Simulation summary

A F–Sr defect pair (F_O–Sr_Zr) in monoclinic ZrO2 (charge 0, spin 1/2, on the O site with 3 Zr at a mean 2.09 Å, about C1 symmetry, nucleus: Zr with 7 O at 1.99 to 2.37 Å, 2.12 Å from the atom with the most spin) was studied in DD-PBE0 on HSE06 geometries (remark: this charge is never the stable one; the isotropic part lacks core polarization), where its axial ⁹¹Zr hyperfine coupling b (A∥ = a + 2b) equals -1.13 MHz.